PET-OMAD-S (machine-learned potential) predicts that orthorhombic Au$_2$AgZn in Cmmm, orthorhombic has a G$_H$ of 27.26 GPa, a modulus of elasticity (Hill average) of 76.51 GPa, a ν (Hill average) of 0.403, a longitudinal wave velocity of the polycrystalline aggregate of 3.392 km s⁻¹, a speed of sound (shear waves, polycrystal) of 1.365 km s⁻¹ and a Debye temperature (elastic) of 182.3 K.

PET-OMAD-S (machine-learned potential) gives Hf2Nb2CN3 in P4mm a G$_H$ of 158.3 GPa, a modulus of elasticity (Hill average) of 393.9 GPa, an elastic stiffness coefficient c$_{11}$ of 473.3 GPa, an elastic stiffness coefficient c$_{12}$ of 223.9 GPa, an elastic stiffness coefficient c$_{13}$ of 92.43 GPa and an elastic stiffness coefficient c$_{33}$ of 544.7 GPa.

PET-OMAD-S (machine-learned potential) predicts that orthorhombic ordered CaHf$_{0.5}$Zr$_{1.5}$Ir$_2$ in C222, orthorhombic has a G$_H$ of 36.02 GPa, a modulus of elasticity (Hill average) of 98.54 GPa, a highest zone-center phonon frequency of the computed cell of 270.1 cm-1, a formation energy referenced to the I4/mmm phases of CaHf$_2$Ir$_2$ and CaZr$_2$Ir$_2$ of 0.436 meV/atom, a ν (Hill average) of 0.368 and a longitudinal wave velocity of the polycrystalline aggregate of 4.168 km s⁻¹.

MACE-MPA-0 (machine-learned potential) predicts that AlIn3PAsSb2 in Cm has a G$_H$ of 19.52 GPa, a modulus of elasticity (Hill average) of 51.59 GPa, a highest zone-center phonon frequency of the computed cell of 312.0 cm-1, a formation energy referenced to the Cm phases of In$_4$PAsSb$_2$ and Al$_4$PAsSb$_2$ of 25.82 meV/atom, a ν (Hill average) of 0.321 and an empirically predicted hardness H$_V$ of 2.948 GPa.

DFT-PBEsol predicts that pyrite-type platinum diphosphide in Pa$\bar{3}$, cubic has a G$_H$ of 125.2 GPa, a modulus of elasticity (Hill average) of 310.0 GPa, an elastic stiffness coefficient c$_{11}$ of 430.9 GPa, an elastic stiffness coefficient c$_{12}$ of 79.83 GPa and an elastic stiffness coefficient c$_{44}$ of 99.65 GPa.

DFT-PBEsol gives monoclinic ordered Mg$_{0.25}$Zn$_{1.75}$SO in Cm, monoclinic a G$_H$ of 33.88 GPa, a modulus of elasticity (Hill average) of 91.28 GPa, a highest zone-center phonon frequency of the computed cell of 552.4 cm-1, a formation energy referenced to the P3m1 phases of MgZn$_7$O$_8$ and MgZn$_7$S$_8$ of 65.88 meV/atom, a ν (Hill average) of 0.347 and a longitudinal wave velocity of the polycrystalline aggregate of 5.614 km s⁻¹.

PET-MAD-S 1.6+D3(BJ) (machine-learned potential) predicts that monoclinic NbVS$_5$ in P2$_1$/m, monoclinic has a G$_H$ of 20.42 GPa, a modulus of elasticity (Hill average) of 50.88 GPa, a highest zone-center phonon frequency of the computed cell of 510.0 cm-1 and a ν (Hill average) of 0.246.

Stillinger-Weber (force field) gives monoclinic CdZn$_2$SSe$_2$ in Cm, monoclinic a G$_H$ of 33.41 GPa, a modulus of elasticity (Hill average) of 86.49 GPa, a ν (Hill average) of 0.294, a longitudinal wave velocity of the polycrystalline aggregate of 4.726 km s⁻¹, a speed of sound (shear waves, polycrystal) of 2.551 km s⁻¹ and a Debye temperature (elastic) of 296.6 K.

DFT-PBEsol predicts that tetragonal ordered KLiSe$_{0.75}$S$_{0.25}$ in I4mm, tetragonal has a G$_H$ of 16.86 GPa, a modulus of elasticity (Hill average) of 41.84 GPa, a highest zone-center phonon frequency of the computed cell of 388.5 cm-1, a formation energy referenced to the P4/nmm phases of KLiSe and KLiS of 3.290 meV/atom, a ν (Hill average) of 0.241 and a longitudinal wave velocity of the polycrystalline aggregate of 4.268 km s⁻¹.

PET-OMat-S (machine-learned potential) gives monoclinic ZnInGaSnN$_4$ in Pm, monoclinic a G$_H$ of 68.02 GPa, a modulus of elasticity (Hill average) of 173.7 GPa, a highest zone-center phonon frequency of the computed cell of 630.0 cm-1, a formation energy referenced to the Pmm2 phases of ZnGa$_2$SnN$_4$ and ZnIn$_2$SnN$_4$ of 6.676 meV/atom, a ν (Hill average) of 0.277 and a longitudinal wave velocity of the polycrystalline aggregate of 5.906 km s⁻¹.

Stillinger-Weber (force field) gives rhombohedral ordered Cd$_{0.2}$Zn$_{0.8}$Te in R3m, rhombohedral a G$_H$ of 20.39 GPa, a modulus of elasticity (Hill average) of 53.88 GPa, an elastic stiffness coefficient c$_{11}$ of 83.05 GPa, an elastic stiffness coefficient c$_{12}$ of 37.82 GPa, an elastic stiffness coefficient c$_{13}$ of 33.38 GPa and an elastic stiffness coefficient c$_{33}$ of 77.48 GPa.

rVV10 gives TiTeSe4 in C2/m a G$_H$ of 21.14 GPa, a modulus of elasticity (Hill average) of 52.75 GPa and a ν (Hill average) of 0.248.